First-principles data

ordered Si0.5Ge0.125Sn0.375 (Cmm2), (001)-plane biaxial strain: +4.5%, cell clamped out of plane; GFN1-xTB (tight binding) (remark: without LO-TO splitting); ω_max(Γ): 363 cm^-1
As3PSe6 (Pm); rVV10 (remark: without LO-TO splitting); ω_max(Γ): 310 cm^-1
Rh2In2Sn (P-3m1), (0001) biaxial strain, ε = -1.5%; GGA-PBEsol (remark: without LO-TO splitting); ω_max(Γ): 215 cm^-1
RbAgMgCl4 (I4mm), in the unit cell of RbKMgCl4; GGA-PBEsol (remark: without LO-TO splitting); ω_max(Γ): 320 cm^-1
YZrBi (P4/nmm); r²SCAN (remark: without LO-TO splitting); ω_max(Γ): 222 cm^-1
F (R-3m), at p = 4 GPa; r2SCAN+D3(BJ) (remark: without LO-TO splitting); ω_max(Γ): 1035 cm^-1
RaPdF6 (R-3m); PET-MAD-S 1.6 (machine-learned potential) (remark: without LO-TO splitting); ω_max(Γ): 508 cm^-1
Al4SiC4 (P63mc), (0001) biaxial strain, ε = -0.75%; GGA-PBEsol (remark: without LO-TO splitting); ω_max(Γ): 886 cm^-1